With DFT-PBEsol, we obtain for tetragonal Al4GaN4As (I-4m2) (+3% uniaxial deformation along [001], cell otherwise fixed) an optical constant n at 193 nm of 1.857 and an extinction coefficient at 193 nm of 1.970.
With DFT-PBEsol, we obtain for ScGa2YN4 (Pmm2) an optical constant n at 193 nm of 1.959, an extinction coefficient at 193 nm of 1.967 and a mean long-wavelength refractive index of 2.624.